DFT (r2SCAN) run on Na2Re3S6 in C2/c finished: nearest neighbours (S–S) = 2.11 Å, nearest neighbours (Re–S) = 2.39 Å, nearest neighbours (Na–S) = 2.79 Å
DFT (r2SCAN) run on monoclinic MgAg2ZnGa2 in P21/m finished: nearest neighbours (Ga–Ga) = 2.55 Å, nearest neighbours (Zn–Ga) = 2.56 Å, nearest neighbours (Ag–Zn) = 2.58 Å, nearest neighbours (Mg–Zn) = 2.78 Å
r²SCAN+U run on monoclinic KMn5(SeO3)6 in C2/c finished: nearest neighbours (Se–O) = 1.68 Å, nearest neighbours (Mn–O) = 1.96 Å, nearest neighbours (K–O) = 2.85 Å
DFT (r2SCAN) run on LaMgAgGa in F-43m finished: nearest neighbours (La–Ag) = 3.10 Å, nearest neighbours (La–Ga) = 3.10 Å, nearest neighbours (Mg–Ag) = 3.10 Å
r²SCAN+rVV10 run on triclinic C12H20Ca2CuN6O22 in P-1 finished: nearest neighbours (Ca–O) = 2.30 Å
r²SCAN+rVV10 run on trigonal BaCa2Te3 in P-3m1 finished: nearest neighbours (Ca–Te) = 3.21 Å, nearest neighbours (Ba–Te) = 3.44 Å
DFT (r2SCAN) run on orthorhombic PtCu5Al2 in Pbam finished: nearest neighbours (Cu–Cu) = 2.53 Å, nearest neighbours (Pt–Al) = 2.57 Å
r²SCAN+U+rVV10 run on K3MnCl6 in P21/c finished: nearest neighbours (Mn–Cl) = 2.31 Å, nearest neighbours (K–Cl) = 2.97 Å
DFT (r2SCAN) run on MoCrB2 in I-4m2 finished: nearest neighbours (B–B) = 1.83 Å, nearest neighbours (Cr–B) = 2.19 Å, nearest neighbours (Mo–B) = 2.29 Å
r²SCAN+rVV10 run on monoclinic TlCuCdS2 in P2/c finished: nearest neighbours (Cu–S) = 2.13 Å, nearest neighbours (Cd–S) = 2.59 Å, nearest neighbours (Tl–S) = 3.20 Å
r²SCAN+rVV10 run on monoclinic PtGe2Te2Se2 in C2/m finished: nearest neighbours (Ge–Se) = 2.46 Å, nearest neighbours (Pt–Ge) = 2.50 Å, nearest neighbours (Pt–Te) = 2.66 Å
DFT (r2SCAN) run on monoclinic BaRhIn in C2/m finished: nearest neighbours (Rh–In) = 2.69 Å, nearest neighbours (Ba–Rh) = 2.96 Å